Computed values

| Compound | Space group | Theory | Remark | Energy of mixing ΔE_mix (reference states: Zn₂SnGeN₄ and Mg₂SnGeN₄, both in space group Pc) [meV/atom] |
|---|---|---|---|---|
| ordered Mg₀.₅Zn₀.₅Sn₀.₅Ge₀.₅N₂ | P1, #1 | PW91 | doubtful: it includes the strain energy of another functional's geometry | -0.926 |